amorphous gallium-zinc oxide (5:1 Ga:Zn), Ga atom (bonded to 4 O; 2.53 Å from the defect) at interstitial H (charge +1; as a hydroxyl; nearest metals Ga at 2.5 Å, Ga at 2.6 Å, Ga at 2.6 Å, Ga at 2.7 Å and Ga at 3.3 Å) by HSE06 on r²SCAN geometries (remark: such values missed their lab check; a learned potential made the glass; includes a lasting rearrangement of the glass) => quadrupole coupling C_Q of ⁷¹Ga 30.4 MHz